Simulation summary

compound; symmetry; case; functional; remark; result
bare (0001) face of ruthenium; -; "reaction [C2H3O2]* + Ru(PhEt)(Et-chd) → [C2H3O2]Ru(PhEt)* + Et-chd (Ru(PhEt)(Et-chd) = (1-ethyl-1,4-cyclohexadiene)(ethylbenzene)ruthenium) at a full inhibitor layer of acetic acid (bound by AcOH → C2H3O2* + ½ H2; 7.6 per nm²), 1.57 nm² cell"; optB88-vdW//r2SCAN+rVV10; not checked against measurements; reaction energy (from the separated reactants to the separated products) 1.89 eV
the gas-phase dissociative ionization e⁻ + W(tBu)Cl5 → WCl5⁺ + tBu + 2 e⁻; -; -; PBE0-D3(BJ)//ωB97X-D3(BJ); not checked against measurements; thermochemical threshold energy at 0 K 9.05 eV
dissociative attachment process e + GeCl2(C2H4) → Cl⁻ + GeCl(C2H4) in the gas phase; -; -; CCSD(T)//ωB97X-D3(BJ); not checked against measurements; thermochemical threshold energy at 0 K 0.12 eV
S occupying a single Al vacancy 5.5 Å below the γ-TiAl(110) surface with Al termination; -; indices of the four-atom cell; RPBE on rescaled rev-vdW-DF2 geometries; the same calculation in rev-vdW-DF2 missed its lab check on pure metals; substitution energy (S taken from gaseous H2S minus H2, Al returned to solid Al) 0.91 eV
mono-H-terminated Si(111), one H per top-layer Si; -; etch step (*Si)SiCl3 + Cl2(g) → *SiCl + SiCl4(g) (Cl2 breaking the last Si-Si back bond), 1.15 nm² cell; r2SCAN+rVV10; -; "zero-point correction to the activation barrier (from the adsorbed state) -0.02 eV; zero-point correction to the transition-state energy (relative to the separated reactants) 0.00 eV; zero-point correction to the adsorption energy before reaction 0.02 eV; zero-point correction to the reaction energy (from the separated reactants to the separated products) 0.03 eV"
an isolated pair of neutral Ga and Kr atoms; -; lowest electronic state found, the interaction energy over the bare nuclei's repulsion; scalar-relativistic r2SCAN; not checked against measurements; "screening function (2 Å apart) 0.000395; screening function (2.2 Å apart) 0.000218; screening function (2.4 Å apart) 0.000116; screening function (2.6 Å apart) 5.89e-05; screening function (2.8 Å apart) 2.67e-05; screening function (3 Å apart) 9.35e-06"
elementary step SiCl2F* + * → SiClF* + Cl* on tetragonal MoSi2(112) with Si termination; -; -; harmonic transition-state theory on RPBE//rev-vdW-DF2; the saddle has no imaginary mode on a rigid slab; "log10 of the forward rate constant in s⁻¹ (200 °C) 7.3; log10 of the forward rate constant in s⁻¹ (300 °C) 8.1; log10 of the forward rate constant in s⁻¹ (400 °C) 8.8; log10 of the backward rate constant in s⁻¹ (300 °C, per site at unit coverages) 7.4"
InGaZnO4 with an amorphous structure; -; "O atom (bonded to 1 In, 1 Ga and 1 Zn; 2.75 Å from the defect) at an O vacancy holding two H (charge 0; as two H on metals; the missing O was bonded to 3 In and 1 Zn; nearest metals Zn at 1.9 Å, In at 2.2 Å, In at 2.2 Å, In at 2.3 Å and Zn at 3.0 Å)"; LAK on r2SCAN geometries; "such values missed their lab check; a learned potential made the glass; the sign means little, as η is near 1"; quadrupole coupling C_Q of ¹⁷O 3.70 MHz
Pca21-phase Hf0.5Zr0.5O2 doped with 6.25% La and 6.25% Ga (cation-site basis) and containing 3.12% compensating O vacancies (O-site basis); -; stress-free, one quasi-random Hf14Zr14La2Ga2O62 cell; r2SCAN; not checked against measurements; calculated band gap (counting any defect levels) 3.94 eV
the reaction Ni(CH2CHCH2)(Cp)* → Ni(Cp)* + CH2CHCH2* on Ni/Si-terminated NiSi(111) precovered with 2.6 Si per nm²; -; 1.16 nm² cell; rev-vdW-DF2; this method missed its lab check on clean surfaces' barriers; "activation barrier from the adsorbed reactant 0.34 eV; energy of the transition state relative to the gas-phase reactant -1.36 eV"
a-HfO2/a-InGa3Zn2O8 interface with a nearby oxygen vacancy; -; 1.4 Å into the amorphous InGa3Zn2O8 from interface 1, at a site bonded to 2 Ga + 1 Hf; HSE06; "one site in one model; one charge is only metastable; includes a wider rearrangement of the stack; not converged with the cell's size; a lower structure may be missing; this method missed its lab check; includes rebonding"; "vertical level above valence band of amorphous InGa3Zn2O8 (charge +1 to +2) 1.47 eV; relaxation energy after the vertical transition (charge +1 to +2) 2.75 eV; mass-weighted displacement ΔQ between the charge states (+2/+1) 30.2 amu^½ Å"
a shorted capacitor of polar (Pca21) Hf0.5Zr0.5O2 (001) between Ti-ended TiN(111) electrodes; -; 8 cation planes thick, ordered alloy, rock-salt TiN strained to fit the film, abrupt single-domain model, polarization counted from cubic fluorite, polarized from bottom to top, with one O vacancy between cation planes 3 and 4 from the bottom, on a site that is threefold in the bulk, one per 79 Å², neutral cell, planes counted from the interface that the polarization points away from; r2SCAN+rVV10; "not checked against measurements; the film became distorted at an interface"; "out-of-plane polar cation-anion offset in cation plane 2 0.25 Å; out-of-plane polar cation-anion offset in cation plane 3 0.26 Å; out-of-plane polar cation-anion offset in cation plane 4 0.26 Å; out-of-plane polar cation-anion offset in cation plane 5 0.26 Å; out-of-plane polar cation-anion offset in cation plane 6 0.26 Å; out-of-plane polar cation-anion offset in cation plane 7 0.18 Å"
(101) surface of α-cristobalite SiO2 with a single-silanol density of 4.9 nm⁻²; -; "surface O atom (bonded to Si, and to Zr of the adsorbate; 0.4 Å below the adsorbate-free surface's top heavy atom) beside the adsorbed product of the step O-H* + Zr(NEtMe)4 → O-Zr(NEtMe)3* + HNEtMe, coverage 0.61 per nm²"; r2SCAN ΔSCF on r2SCAN+rVV10 geometries; "its lab check passed, but had no case like this; the product may have lower forms"; "core-level O 1s binding energy (from the vacuum level of the adsorbate-free surface, calibrated to one measured line) 536.19 eV; core-level O 1s binding-energy shift (relative to the substrate's own line) -1.78 eV; initial-state part of the O 1s shift (relative to the substrate's own line) -1.01 eV; final-state (screening) part of the O 1s shift (relative to the substrate's own line) -0.77 eV"
elementary step Ta(CH3)2Cl* + * → Ta(CH3)2* + Cl* on Al3Ta(110) with Al termination; -; -; harmonic transition-state theory on optB88-vdW//rev-vdW-DF2; the same calculation in rev-vdW-DF2 missed its lab check on barriers; "log10 of the forward rate constant in s⁻¹ (200 °C) 8.0; log10 of the forward rate constant in s⁻¹ (300 °C) 8.9; log10 of the forward rate constant in s⁻¹ (400 °C) 9.6; log10 of the backward rate constant in s⁻¹ (300 °C, per site at unit coverages) 9.2"
L12 Al3Sc; Pm-3m, cubic; Ga-for-Al substitution; RPBE; not checked against measurements; "lowest principal value of the elastic dipole (positive if it expands the crystal) -0.2 eV; middle principal value of the elastic dipole (positive if it expands the crystal) -0.2 eV; highest principal value of the elastic dipole (positive if it expands the crystal) 0.1 eV"
dipolar dissociation (DD) channel e⁻ + RhCl3 → Cl⁻ + [RhCl2]⁺ + e⁻ (gas phase); -; -; CCSD(T)//ωB97X-D3(BJ); "not checked against measurements; a ground state's spin is unsure"; thermochemical threshold energy at 0 K 8.66 eV